Relaxed structures from a DFT study of interstitial N near the interface of HfO2/SiO2 on Si(001) (model 2)

They can include metastable forms and reference structures, such as a clean host or a free molecule. Learned potentials proposed many of the starting structures, and made any amorphous part.

A periodic cell (H4Hf33NO130Si122, charge -1), relaxed in r2SCAN:
290
Lattice="10.8885 0 0 0 10.8885 0 -0.2638 -0.329 39.0348" pbc="T T T"
O 7.941 7.981 0.191
O 2.727 8.084 0.28
O 2.651 2.593 0.36
Si 9.017 9.173 0.531
Si 7.374 1.634 0.607
Si 1.641 6.904 0.611
Si 6.82 6.876 0.648
Si 1.566 1.438 0.748
Si 8.986 3.446 0.706
Si 3.836 9.203 0.742
Si 3.742 3.724 0.787
Si 10.767 8.034 1.736
Si 5.469 2.527 1.83
Si 8.023 5.242 1.887
Si 10.768 2.545 1.968
Si 2.671 10.744 2.048
Si 8.097 10.764 2.02
Si 2.622 5.321 2.073
Si 5.366 8.036 2.069
Si 9.454 6.642 3.192
Si 4.102 1.216 3.307
Si 6.696 3.919 3.307
Si 1.209 3.951 3.347
Si 1.216 9.348 3.262
Si 9.514 1.151 3.385
Si 4.025 6.638 3.402
Si 6.702 9.44 3.383
Si 2.668 2.582 4.633
Si 8.112 8.01 4.622
Si 8.095 2.558 4.656
Si 5.37 5.256 4.721
Si 10.759 5.322 4.677
Si 2.603 8.016 4.661
Si 10.841 10.685 4.727
Si 5.354 10.76 4.755
Si 1.33 1.2 6.019
Si 9.428 3.932 6.036
Si 6.75 6.65 6.017
Si 1.264 6.655 6.035
Si 3.965 9.369 6.048
Si 6.744 1.227 6.064
Si 3.992 3.919 6.067
Si 9.448 9.343 6.056
Si 5.382 2.577 7.423
Si 10.831 2.562 7.362
Si 2.628 5.301 7.402
Si 8.082 5.294 7.403
Si 5.357 7.996 7.375
Si 10.811 7.995 7.418
Si 2.64 10.735 7.423
Si 8.087 10.728 7.404
Si 9.464 1.212 8.742
Si 6.719 9.349 8.747
Si 4.023 1.2 8.757
Si 1.278 3.926 8.752
Si 6.736 3.951 8.791
Si 9.444 6.638 8.769
Si 3.998 6.655 8.774
Si 1.274 9.365 8.779
Si 2.668 2.576 10.09
Si 8.145 2.601 10.127
Si 5.361 5.303 10.146
Si 10.79 5.269 10.119
Si 8.081 7.995 10.124
Si 5.37 10.712 10.102
Si 10.765 10.702 10.114
Si 2.646 8.023 10.156
Si 1.274 1.196 11.373
Si 6.771 1.188 11.399
Si 4.022 3.914 11.495
Si 1.238 6.636 11.47
Si 6.736 6.651 11.517
Si 9.407 9.35 11.521
Si 4.029 9.389 11.519
Si 9.48 3.955 11.57
Si 2.597 -0.1 12.775
Si 0.029 2.529 12.816
Si 5.453 2.513 12.776
Si 2.612 5.287 12.804
Si 8.06 5.306 12.945
Si 5.426 8.05 12.89
Si 10.752 7.959 12.876
Si 8.044 10.756 12.853
Si 9.5 1.2 14.132
Si 3.979 1.267 14.107
Si 4.005 6.644 14.121
Si 1.274 9.376 14.111
Si 1.381 3.857 14.239
Si 6.736 3.825 14.264
Si 6.678 9.495 14.339
Si 9.359 6.704 14.381
Si 4.968 4.916 15.339
Si 3.403 3.132 15.449
Si 10.557 4.939 15.396
Si 2.809 8.188 15.405
Si 10.663 10.556 15.454
Si 8.39 2.67 15.572
Si 4.889 10.56 15.562
Si 8.294 8.476 15.719
O 9.434 3.876 15.925
O 3.883 9.314 15.925
O 9.545 9.485 16.027
H 0.426 0.306 16.63
O 0.503 5.331 16.712
O 2.07 7.504 16.678
H 5.27 5.266 16.756
O 5.08 0.432 16.996
O 8.075 1.894 16.967
O 3.824 2.733 17.011
O 7.575 8.325 17.194
Si 1.211 6.468 17.564
Si 4.672 1.704 17.938
O 0.011 7.287 18.256
Si 7.634 1.455 18.476
O 2.195 5.62 18.534
O 7.581 10.706 18.517
O 6.112 2.075 18.626
Si 7.596 9.092 18.641
O 3.904 7.45 19.081
O 3.607 1.515 19.168
O 8.919 8.602 19.434
O 4.183 9.993 19.353
O 6.332 8.523 19.51
O 8.676 2.018 19.58
Si 3.131 6.171 19.724
Si 10.348 7.86 19.66
Si 4.753 8.576 19.87
Si 3.657 0.332 20.246
O 4.276 5.175 20.228
O 0.6 8.748 20.306
O 10.499 3.794 20.598
O 9.957 6.558 20.61
Si 9.679 2.393 20.851
O 6.852 5.643 20.943
O 2.08 6.536 20.927
O 2.252 -0.104 20.963
O -0.135 1.138 21.031
Si 5.386 5.125 21.42
O 4.241 8.466 21.416
O 4.657 0.664 21.458
Hf 1.987 8.493 21.743
O 7.06 10.418 21.689
Hf 8.303 6.636 21.818
O 5.364 3.598 21.911
Hf 0.317 5.21 21.88
Si 1.046 0.543 21.96
O 8.801 2.456 22.218
O 9.193 8.599 22.258
Si 5.768 0.168 22.479
O 6.888 7.958 22.667
Si 7.802 9.333 22.662
O 0.714 10.007 22.719
O 4.99 5.992 22.752
O 9.301 5.412 22.926
O 0.626 7.319 22.944
O 1.69 1.574 22.969
O 0.068 3.658 23.091
O 2.106 4.968 23.157
O 6.22 1.425 23.408
O 2.931 8.228 23.551
Hf 4.947 7.786 23.651
O 5.437 9.975 23.663
Hf 5.418 3.293 23.825
Hf 9.184 3.348 23.966
O 8.208 10.076 24.045
Hf 10.463 8.869 24.109
Hf 1.681 3.168 24.215
O 7.24 3.984 24.252
O 3.676 2.571 24.457
Hf 1.999 6.549 24.463
O 8.99 7.737 24.988
Hf 6.802 0.367 25.205
O 3.838 6.595 25.199
O 8.325 1.871 25.319
O -0.056 2.43 25.3
O 6.197 7.487 25.296
O 0.735 5.161 25.385
O 0.669 7.764 25.516
O 0.152 10.296 25.513
O 5.231 4.343 25.839
O 9.136 4.515 25.917
O 5.837 1.974 25.965
Hf 10.054 6.343 26.122
O 2.155 3.317 26.239
Hf 9.856 0.864 26.378
Hf 7.193 3.657 26.362
Hf 7.542 8.513 26.447
O 5.787 10.021 26.403
Hf 3.866 2.325 26.577
O 8.274 10.452 26.551
Hf 5.171 6.239 26.714
O 2.92 0.529 26.786
Hf 0.356 3.722 27.112
Hf 1.512 9.884 27.239
O 3.175 8.638 27.345
O 6.885 5.281 27.5
O 8.953 7.477 27.469
O 9.811 2.422 27.752
O -0.044 5.604 27.891
O 6.21 7.846 27.865
O 0.035 0.131 27.991
Hf 4.621 9.943 28.086
O 7.259 2.821 28.233
O 3.848 6.048 28.213
O 3.736 3.337 28.374
O 0.821 8.237 28.511
O 4.698 1.053 28.573
O 1.226 2.58 28.627
O 2.464 10.474 29.145
Hf 2.716 7.549 29.159
O 6.369 10.128 29.233
Hf 9.986 7.276 29.251
Hf 2.846 1.702 29.436
Hf 6.589 1.304 29.47
Hf 7.214 4.51 29.482
O 8.573 0.803 29.567
Hf 10.475 1.456 29.566
O 8.858 5.569 29.717
O 4.406 8.519 29.678
Hf 4.104 4.658 29.931
Hf 6.35 8.018 29.939
O 5.895 5.955 29.955
O 8.482 8.466 29.992
O 5.668 3.128 30.207
O 2.625 5.887 30.429
O 1.327 1.267 30.797
O 10.428 10.459 30.753
O 2.994 3.153 30.909
O 10.411 3.017 31.006
O 10.675 6.651 31.006
O 2.01 8.243 31.01
Hf 8.434 10.32 31.168
O 7.833 3.884 31.343
Hf 1.523 10.135 31.282
O 6.968 1.102 31.431
Hf 9.657 4.876 31.56
O 6.764 9.166 31.648
O 3.366 -0.039 31.783
Hf 1.368 2.937 32.088
O 4.945 4.679 32.103
Hf 1.563 6.622 32.206
Hf 6.18 2.881 32.298
O 0.732 4.773 32.369
O 5.44 7.336 32.44
O 4.862 1.623 33.056
Si 4.753 5.97 33.081
Si 6.124 8.691 33.059
Si 4.154 0.205 33.181
O 1.058 10.03 33.209
O 8.768 10.326 33.162
O 8.984 5.4 33.342
O 3.203 6.276 33.283
O 5.105 9.819 33.564
O 0.889 1.612 33.699
O 0.505 7.377 33.651
N 1.687 2.849 34.149
O 6.638 3.394 34.142
O 7.296 8.435 34.149
Si 1.505 0.171 34.336
O 3.099 0.25 34.438
O 5.594 5.797 34.441
Si 8.485 9.517 34.533
Si 9.205 5.14 34.914
O 10.127 3.806 35.102
Si -0.038 7.59 35.127
Si 6.379 4.582 35.174
O 9.836 8.858 35.153
Si 0.797 3.539 35.458
O 7.821 5.024 35.743
O 9.965 6.349 35.654
O 0.843 0.025 35.795
O 1.582 4.895 35.814
O 7.871 10.383 35.789
O 1.267 7.556 36.143
O 5.423 4.282 36.45
O 0.808 2.506 36.716
Si 1.878 6.173 36.757
Si 0.293 0.999 36.963
O 9.57 1.018 37.037
O 3.501 6.211 36.95
Si 8.365 -0.04 37.247
Si 4.648 5.203 37.516
O 7.158 0.684 38.093
O 8.978 9.618 38.145
O 1.126 5.888 38.19
O 0.836 0.433 38.38
H 9.122 3.49 38.358
O 5.738 6.063 38.363
O 3.927 4.129 38.467
H 4.198 9.466 38.566

A periodic cell (H4Hf33NO130Si122, charge -1), relaxed in r2SCAN:
290
Lattice="10.8885 0 0 0 10.8885 0 -0.2638 -0.329 39.0348" pbc="T T T"
O 7.91 8.005 0.208
O 2.712 8.111 0.255
O 2.628 2.599 0.36
Si 7.289 1.647 0.638
Si 1.62 6.931 0.561
Si 8.976 9.204 0.551
Si 1.522 1.458 0.729
Si 8.916 3.463 0.709
Si 6.792 6.901 0.674
Si 3.814 9.23 0.733
Si 3.709 3.742 0.78
Si 10.741 8.05 1.716
Si 5.416 2.555 1.858
Si 7.981 5.26 1.909
Si 10.723 2.569 1.951
Si 2.579 5.348 2.044
Si 2.627 10.761 2.03
Si 8.053 10.788 2.042
Si 5.329 8.064 2.078
Si 9.426 6.665 3.188
Si 4.048 1.233 3.31
Si 6.653 3.943 3.326
Si 1.169 3.977 3.328
Si 1.181 9.363 3.251
Si 9.48 1.179 3.385
Si 3.981 6.657 3.392
Si 6.662 9.461 3.398
Si 2.622 2.607 4.627
Si 8.08 8.029 4.623
Si 8.059 2.579 4.661
Si 5.324 5.281 4.725
Si 10.726 5.343 4.671
Si 2.566 8.035 4.655
Si 10.806 10.704 4.718
Si 5.309 10.782 4.759
Si 1.291 1.218 6.014
Si 9.395 3.954 6.034
Si 1.23 6.674 6.032
Si 6.714 6.67 6.015
Si 3.926 9.386 6.048
Si 6.706 1.247 6.063
Si 3.95 3.938 6.066
Si 9.414 9.364 6.053
Si 5.345 2.598 7.42
Si 10.795 2.58 7.359
Si 2.591 5.32 7.402
Si 8.047 5.313 7.4
Si 5.323 8.016 7.373
Si 10.778 8.015 7.414
Si 8.051 10.747 7.401
Si 2.603 10.754 7.419
Si 9.429 1.23 8.739
Si 1.243 3.943 8.749
Si 6.686 9.367 8.745
Si 3.989 1.216 8.752
Si 6.702 3.969 8.787
Si 3.966 6.672 8.771
Si 9.411 6.657 8.764
Si 1.24 9.383 8.776
Si 2.636 2.592 10.085
Si 8.111 2.618 10.124
Si 5.329 5.32 10.143
Si 10.757 5.287 10.115
Si 8.05 8.013 10.119
Si 5.337 10.73 10.098
Si 10.733 10.72 10.11
Si 2.614 8.04 10.152
Si 1.244 1.212 11.37
Si 6.74 1.204 11.396
Si 3.991 3.928 11.489
Si 1.207 6.652 11.465
Si 6.709 6.667 11.511
Si 3.999 9.405 11.514
Si 9.377 9.366 11.517
Si 9.449 3.971 11.567
Si 2.568 -0.085 12.772
Si 0 2.546 12.812
Si 5.422 2.528 12.772
Si 2.582 5.3 12.798
Si 8.014 10.772 12.848
Si 8.031 5.322 12.942
Si 10.723 7.974 12.871
Si 5.399 8.065 12.882
Si 9.472 1.214 14.125
Si 3.953 1.279 14.105
Si 3.981 6.654 14.108
Si 1.246 9.389 14.107
Si 1.354 3.871 14.237
Si 6.706 3.84 14.259
Si 6.652 9.507 14.332
Si 9.334 6.717 14.377
Si 4.938 4.929 15.335
Si 10.531 4.952 15.394
Si 2.787 8.196 15.389
Si 10.636 10.571 15.449
Si 3.377 3.142 15.45
Si 8.361 2.684 15.563
Si 4.865 10.568 15.556
Si 8.269 8.488 15.71
O 9.405 3.89 15.917
O 3.856 9.324 15.914
O 9.518 9.5 16.02
H 0.397 0.324 16.624
O 0.47 5.339 16.718
O 2.063 7.496 16.66
H 5.24 5.284 16.751
O 5.053 0.432 16.994
O 8.046 1.907 16.956
O 3.797 2.737 17.012
O 7.553 8.334 17.185
Si 1.194 6.477 17.555
Si 4.648 1.705 17.934
O 0.007 7.322 18.237
Si 7.61 1.467 18.466
O 2.171 5.632 18.535
O 7.556 10.718 18.502
O 6.087 2.084 18.617
Si 7.584 9.106 18.629
O 3.905 7.446 19.072
O 3.586 1.499 19.163
O 8.919 8.634 19.41
O 4.179 9.976 19.392
O 6.334 8.53 19.51
O 8.66 2.024 19.564
Si 10.345 7.891 19.64
Si 3.102 6.192 19.725
Si 4.759 8.555 19.883
Si 3.643 0.329 20.255
O 4.225 5.184 20.257
O 0.595 8.769 20.302
O 10.472 3.812 20.571
O 9.953 6.589 20.589
Si 9.662 2.406 20.834
O 6.828 5.767 20.819
O 2.043 6.566 20.917
O 2.236 -0.114 20.964
O -0.14 1.16 21.021
Si 5.439 5.115 21.332
O 4.258 8.388 21.429
O 4.615 0.68 21.478
O 5.555 3.564 21.724
O 7.018 10.452 21.701
Hf 8.291 6.675 21.78
Hf 1.965 8.507 21.754
Hf 0.28 5.227 21.859
Si 1.03 0.549 21.954
O 8.779 2.46 22.199
O 9.148 8.619 22.226
Si 5.73 0.205 22.507
O 6.86 7.962 22.661
Si 7.758 9.355 22.658
O 0.686 10.014 22.705
O 5.095 5.795 22.814
O 9.266 5.426 22.88
O 1.695 1.573 22.961
O 0.599 7.36 22.975
O 0.045 3.662 23.052
O 2.059 5.023 23.124
O 6.141 1.477 23.435
O 2.945 8.203 23.55
Hf 5.447 3.474 23.67
Hf 4.951 7.723 23.651
O 5.426 9.977 23.669
Hf 9.171 3.324 23.956
O 8.208 10.078 24.034
Hf 10.413 8.871 24.09
Hf 1.667 3.202 24.159
O 3.706 2.782 24.327
O 7.25 3.99 24.279
Hf 1.976 6.562 24.485
O 8.973 7.722 24.989
Hf 6.757 0.382 25.21
O -0.065 2.417 25.25
O 3.833 6.523 25.177
O 8.333 1.843 25.265
O 0.665 5.195 25.329
O 6.169 7.482 25.292
O 0.167 10.268 25.445
O 0.674 7.801 25.604
O 5.249 4.356 25.864
O 9.129 4.469 25.941
O 5.89 1.962 26.076
Hf 10.013 6.321 26.132
O 2.105 3.383 26.173
Hf 9.858 0.81 26.308
Hf 7.202 3.611 26.407
O 5.792 9.99 26.395
Hf 3.943 2.659 26.472
Hf 7.511 8.526 26.463
O 8.268 10.446 26.519
Hf 5.142 6.258 26.774
O 3.424 0.838 27.047
Hf 0.284 3.667 27.07
Hf 1.355 9.505 27.233
O 3.203 8.569 27.276
O 6.854 5.234 27.543
O 8.971 7.505 27.489
O 9.778 2.296 27.71
O 6.226 7.76 27.843
O -0.012 -0.041 27.927
O -0.107 5.535 27.875
Hf 4.556 10.023 28.066
O 7.269 2.788 28.301
O 3.83 6.056 28.289
O 3.859 3.317 28.37
O 1.192 2.524 28.494
O 0.823 8.062 28.522
O 2.449 10.322 28.843
O 6.526 10.05 29.094
O 4.721 0.824 29.24
Hf 2.85 1.558 29.22
Hf 9.966 7.148 29.284
Hf 2.767 7.622 29.3
Hf 10.54 1.278 29.479
Hf 7.178 4.488 29.529
Hf 6.645 1.249 29.56
O 8.638 0.722 29.686
O 8.876 5.472 29.745
O 4.446 8.594 29.689
Hf 6.394 8.059 29.889
Hf 4.088 4.608 29.999
O 5.913 5.979 30.006
O 8.54 8.368 30.071
O 5.681 3.161 30.276
O 2.71 5.968 30.546
O 1.411 1.076 30.599
O 2.89 3.105 30.808
O 10.484 10.304 30.843
O 10.515 2.92 30.918
O -0.121 6.452 30.977
O 1.923 8.302 31.128
Hf 8.509 10.231 31.227
O 7.874 3.793 31.371
O 6.963 1.07 31.516
Hf 9.704 4.742 31.55
O 3.397 -0.152 31.713
O 6.792 9.102 31.671
Hf 1.469 10.174 31.751
Hf 1.322 2.74 32.015
O 4.912 4.675 32.158
Hf 1.56 6.552 32.244
Hf 6.172 2.852 32.333
O 0.782 4.603 32.501
O 5.355 7.36 32.576
O 0.648 0.982 32.928
Si 4.141 0.188 33.11
O 4.737 1.67 33.057
Si 6.126 8.695 33.096
Si 4.712 5.959 33.155
O 8.811 10.306 33.215
O 8.998 5.412 33.268
O 3.153 6.216 33.391
O 0.485 7.619 33.528
O 5.173 9.898 33.562
O 1.886 9.952 33.849
O 6.651 3.356 34.183
O 7.293 8.463 34.21
N 2.897 0.156 34.322
Si 1.373 0.855 34.393
O 1.557 2.586 34.462
O 5.58 5.752 34.495
Si 8.489 9.537 34.597
Si 9.239 5.173 34.835
O 10.158 3.827 35.004
Si 0.014 7.675 35.056
Si 6.418 4.564 35.2
O 9.845 8.895 35.231
Si 0.77 3.565 35.538
O 10.057 6.372 35.515
O 0.473 0.472 35.677
O 7.876 5.056 35.697
O 1.613 4.904 35.758
O 7.883 10.451 35.822
O 1.33 7.567 36.049
O 5.512 4.267 36.515
Si 1.911 6.192 36.698
O 0.637 2.739 36.935
O 3.531 6.194 36.913
Si 0.095 1.216 37.053
Si 8.266 0.016 37.315
O 9.386 1.186 37.253
Si 4.666 5.196 37.522
O 6.999 0.657 38.14
O 1.131 5.934 38.125
O 8.92 9.67 38.174
O 0.771 0.497 38.339
H 9.028 3.565 38.374
O 5.712 6.082 38.394
O 3.909 4.126 38.452
H 4.19 9.499 38.569

A periodic cell (H4Hf33NO130Si122, charge -1), relaxed in r2SCAN:
290
Lattice="10.8885 0 0 0 10.8885 0 -0.2638 -0.329 39.0348" pbc="T T T"
O 7.97 8.009 0.192
O 2.746 8.069 0.266
O 2.696 2.6 0.371
Si 9.051 9.196 0.53
Si 7.409 1.65 0.592
Si 1.66 6.887 0.581
Si 1.596 1.448 0.722
Si 9.01 3.466 0.698
Si 6.849 6.908 0.655
Si 3.849 9.198 0.72
Si 3.772 3.737 0.811
Si 10.793 8.033 1.718
Si 5.499 2.529 1.827
Si 10.793 2.553 1.949
Si 8.041 5.257 1.881
Si 2.686 10.743 2.025
Si 8.117 10.779 2.014
Si 2.631 5.327 2.076
Si 5.38 8.053 2.068
Si 9.473 6.654 3.183
Si 1.234 9.351 3.246
Si 4.115 1.218 3.291
Si 6.716 3.929 3.3
Si 1.22 3.956 3.343
Si 9.534 1.166 3.373
Si 4.038 6.65 3.396
Si 6.717 9.457 3.377
Si 2.681 2.585 4.62
Si 8.112 2.568 4.649
Si 8.124 8.02 4.611
Si 5.382 5.262 4.711
Si 10.769 5.33 4.67
Si 2.616 8.026 4.653
Si 10.855 10.69 4.711
Si 5.364 10.77 4.748
Si 1.34 1.204 6.006
Si 9.439 3.942 6.031
Si 1.274 6.663 6.025
Si 6.76 6.659 6.005
Si 3.975 9.378 6.041
Si 9.459 9.352 6.044
Si 6.755 1.239 6.053
Si 4.002 3.925 6.055
Si -0.049 2.567 7.351
Si 5.39 2.584 7.413
Si 2.635 5.306 7.39
Si 8.088 5.302 7.394
Si 5.364 8.002 7.364
Si 10.818 8.002 7.407
Si 2.647 10.741 7.413
Si 8.094 10.736 7.392
Si 4.028 1.206 8.746
Si 9.468 1.22 8.731
Si 1.283 3.932 8.74
Si 6.724 9.356 8.735
Si 6.74 3.96 8.781
Si 9.449 6.646 8.759
Si 4.002 6.661 8.762
Si 1.278 9.372 8.769
Si 2.67 2.581 10.079
Si 8.146 2.607 10.116
Si 5.361 5.309 10.136
Si 10.792 5.274 10.108
Si 2.647 8.027 10.144
Si 8.082 8.002 10.112
Si 5.372 10.716 10.092
Si 10.767 10.708 10.103
Si 1.274 1.203 11.364
Si 6.771 1.194 11.388
Si 4.021 3.919 11.482
Si 1.237 6.642 11.458
Si 6.735 6.66 11.503
Si 4.027 9.394 11.508
Si 9.406 9.356 11.51
Si 9.479 3.961 11.559
Si 2.593 -0.097 12.765
Si 0.024 2.533 12.807
Si 5.448 2.516 12.763
Si 2.609 5.29 12.791
Si 8.042 10.762 12.842
Si 8.055 5.313 12.93
Si 10.747 7.963 12.864
Si 5.422 8.053 12.88
Si 9.495 1.204 14.124
Si 3.973 1.273 14.097
Si 4.002 6.643 14.109
Si 1.265 9.38 14.101
Si 6.728 3.832 14.246
Si 1.372 3.866 14.228
Si 6.67 9.504 14.326
Si 9.349 6.71 14.367
Si 4.959 4.913 15.331
Si 3.386 3.135 15.438
Si 10.544 4.946 15.383
Si 2.803 8.187 15.385
Si 10.653 10.557 15.448
Si 8.376 2.679 15.553
Si 4.877 10.562 15.552
Si 8.28 8.482 15.705
O 9.425 3.879 15.913
O 3.876 9.312 15.908
O 9.533 9.489 16.023
H 0.417 0.304 16.625
O 0.476 5.346 16.707
H 5.263 5.26 16.748
O 2.07 7.504 16.665
O 8.038 1.912 16.949
O 5.044 0.421 16.998
O 3.781 2.727 17.006
O 7.549 8.335 17.178
Si 1.19 6.486 17.547
Si 4.632 1.698 17.928
O -0.001 7.329 18.228
Si 7.592 1.471 18.453
O 2.151 5.64 18.541
O 7.542 10.723 18.493
O 6.07 2.087 18.608
Si 7.568 9.111 18.618
O 3.901 7.439 19.089
O 3.572 1.495 19.161
O 8.9 8.639 19.406
O 4.157 9.972 19.414
O 6.321 8.542 19.511
O 8.632 2.03 19.559
Si 10.328 7.9 19.626
Si 3.076 6.196 19.734
Si 4.748 8.554 19.898
Si 3.616 0.333 20.261
O 4.178 5.17 20.276
O 0.567 8.782 20.301
O 10.432 3.812 20.583
O 9.929 6.604 20.58
Si 9.626 2.402 20.832
O 6.779 5.815 20.79
O 2.014 6.583 20.919
O 2.204 -0.111 20.964
O 10.715 1.158 21.009
Si 5.418 5.124 21.319
O 4.246 8.383 21.446
O 4.567 0.694 21.499
O 5.588 3.577 21.703
O 6.966 10.469 21.726
Hf 8.251 6.708 21.752
Hf 1.933 8.513 21.753
Si 0.994 0.551 21.945
Hf 0.223 5.241 21.862
O 8.744 2.434 22.2
O 9.098 8.652 22.23
Si 5.679 0.222 22.533
O 6.818 7.97 22.673
Si 7.703 9.369 22.68
O 0.653 10.024 22.712
O 5.076 5.777 22.82
O 1.646 1.587 22.95
O 9.199 5.451 22.857
O 0.557 7.37 22.976
O -0.03 3.689 23.07
O 2.008 5.034 23.117
O 6.081 1.489 23.469
O 2.907 8.202 23.547
Hf 5.427 3.519 23.65
Hf 4.91 7.725 23.659
O 5.376 9.985 23.693
Hf 9.103 3.286 23.966
Hf 1.598 3.212 24.14
Hf 10.358 8.876 24.073
O 8.144 10.076 24.067
O 3.66 2.833 24.287
O 7.217 3.976 24.307
Hf 1.943 6.569 24.488
O 8.928 7.722 24.973
Hf 6.684 0.363 25.247
O -0.154 2.387 25.234
O 3.804 6.534 25.184
O 8.255 1.831 25.307
O 0.622 5.198 25.312
O 6.136 7.501 25.308
O 0.064 10.248 25.465
O 0.627 7.807 25.607
O 5.226 4.36 25.831
O 9.087 4.444 25.956
O 5.809 1.942 26.107
O 2.011 3.327 26.15
Hf 9.949 6.319 26.096
Hf 9.794 0.81 26.354
Hf 3.905 2.728 26.384
Hf 7.158 3.548 26.466
Hf 7.486 8.526 26.49
O 5.705 10.017 26.453
O 8.213 10.443 26.571
Hf 5.169 6.267 26.772
Hf 0.175 3.674 27.03
O 3.321 0.976 27.226
O 3.085 8.798 27.197
Hf 1.192 9.447 27.215
O 8.94 7.471 27.48
O 6.813 5.193 27.555
O 9.672 2.294 27.753
O -0.142 5.534 27.828
O 0.028 0.056 27.945
O 6.265 7.756 27.875
Hf 4.469 10.133 28.136
O 3.865 3.558 28.224
O 3.801 6.243 28.233
O 7.163 2.727 28.374
O 1.057 2.696 28.528
O 0.712 7.984 28.471
Hf 2.881 1.982 29.145
O 6.438 10.134 29.102
O 2.33 10.01 29.169
Hf 9.947 6.964 29.276
Hf 2.673 7.759 29.289
O 4.547 0.856 29.41
Hf 10.52 1.396 29.573
Hf 7.139 4.447 29.586
O 4.445 8.607 29.642
O 8.952 5.232 29.709
Hf 6.51 1.24 29.766
Hf 4.091 4.87 29.919
Hf 6.365 8.133 29.934
O 5.957 6.058 29.976
O 8.56 0.797 30.052
O 8.576 8.301 30.072
O 5.523 3.277 30.242
O 1.581 1.271 30.502
O 2.677 6.108 30.514
O 2.838 3.417 30.643
O 10.655 10.401 30.703
O -0.203 6.372 31.021
O 10.528 2.78 31.127
O 1.759 8.266 31.115
Hf 8.785 10.069 31.23
Hf 1.802 10.243 31.241
O 7.723 3.797 31.438
Hf 9.695 4.597 31.603
O 6.38 1.22 31.708
O 6.863 9.277 31.67
O 3.669 10.297 31.924
O 4.798 4.889 32.071
Hf 1.612 2.72 32.151
Hf 5.747 2.972 32.344
Hf 1.51 6.536 32.269
O 0.869 4.576 32.501
O 5.53 7.43 32.468
O 3.712 2.314 32.833
O 1.278 0.68 32.878
Si 4.718 6.139 33.109
Si 6.318 8.715 33.102
O 8.986 10.312 33.197
O 9.03 5.357 33.289
O 3.193 6.518 33.355
Si 4.008 10.538 33.478
O 0.463 7.529 33.604
N 3.701 1.31 33.932
O 5.38 9.768 33.868
O 7.556 8.386 34.102
O 6.342 3.319 34.176
O 1.491 2.6 34.342
Si 2.012 0.759 34.381
O 5.575 5.833 34.441
O 2.77 10.107 34.453
Si 8.641 9.537 34.581
Si 9.219 5.155 34.867
O 10.158 3.843 35.084
Si 0.011 7.636 35.127
Si 6.317 4.58 35.157
O 9.982 8.963 35.289
Si 0.802 3.543 35.488
O 7.81 4.959 35.63
O 9.939 6.407 35.577
O 1.031 0.461 35.673
O 1.63 4.907 35.728
O 7.926 10.392 35.782
O 1.302 7.527 36.129
O 5.44 4.319 36.487
Si 1.911 6.15 36.727
Si 0.36 1.146 36.949
O 0.769 2.715 36.89
O 9.636 1.036 36.994
O 3.524 6.218 36.951
Si 8.433 -0.011 37.235
Si 4.672 5.239 37.546
O 7.221 0.717 38.075
O 1.155 5.858 38.162
O 9.025 9.653 38.155
O 0.888 0.477 38.334
H 9.138 3.509 38.349
O 5.762 6.118 38.368
O 3.965 4.173 38.513
H 4.213 9.456 38.545
